Calculations on potassium lithium tin telluride (K2Li2SnTe4) (space group Fmm2, #42) (+3.6% biaxial strain in the (001) plane) with mTASK yield a calculated minimum direct band gap of 2.293 eV.
Calculations on Ba2TlIO6 (space group R-3, #148) with AM05 yield a calculated minimum direct band gap of 2.594 eV.
With DSH, we obtain for indium gallium aluminum phosphide (InGaAlP3) (space group Cm, #8) (on the lattice of InGaAlAs3) a calculated minimum direct band gap of 1.837 eV.
Calculations on Fr2Ag3I2Br3 (space group C2/m) with DD-PBE0 yield a calculated minimum direct band gap of 4.234 eV.
Calculations on PbAl4Sb4S (space group R3m) (on the lattice of CdAl4Sb4S) with DFT-PBEsol yield a calculated minimum direct band gap of 0.860 eV.
Calculations on ZrSiC2 (space group P3m1, #156) (at 10 GPa) with SOGGA11 yield a calculated minimum direct band gap of 0.942 eV.
Calculations on MgCd3SeTe3 (space group Pmm2, #25) with DD-RSH-CAM yield a calculated minimum direct band gap of 2.093 eV.
With MS2, we obtain for rock-salt GaN (space group Fm-3m) (-1% biaxial strain in the (111) plane) a calculated minimum direct band gap of 2.767 eV. In experiments on unstrained GaN (2H, P63mc), the band gap is 3.39 eV (300 K).
Calculations on potassium gallium selenide (KGaSe2) (space group C2/c, #15) (+0.8% biaxial strain in the (001) plane) with DFT-HSE06 yield a calculated minimum direct band gap of 3.432 eV.
Calculations on B2CTe (space group I-42d) with sX-LDA yield a calculated minimum direct band gap of 0.682 eV.
With CAM-B3LYP, we obtain for CdPb2S3 (space group Immm) a calculated minimum direct band gap of 4.223 eV.
With DD-r2SCANH, we obtain for MgCdGe2As4 (space group I-4, #82) a calculated minimum direct band gap of 1.089 eV.
Calculations on Zn2SnSiSbAs3 (space group P1, #1) with r2SCAN+SOC yield a calculated minimum direct band gap of 0.573 eV.
Calculations on cadmium zinc selenide (Cd3ZnSe4) (space group R3m, #160) (at 4 GPa) with DFT-HSE06 yield a calculated minimum direct band gap of 1.706 eV.
With SCAN+rVV10, we obtain for indium monoarsenide (space group P42/mnm, #136) (remark: doubtful: the gap is so narrow that the bands may be crossed or inverted) a calculated minimum direct band gap of 0.057 eV. In the lab, InAs (cubic, F-43m) shows a band gap of 0.36 eV (300 K).
Calculations on chalcopyrite CuBSe2 (+1.5% biaxial strain in the (001) plane, other dimensions held) with HSE12 yield a calculated minimum direct band gap of 2.731 eV.